Calculated properties

The neutral Ga_{i} defect in monoclinic ordered Ga0.6Al0.4As (Cm) (30 atoms/cell) was studied in PBEsol, where its computed energy gap between occupied and unoccupied states equals 0.000 eV.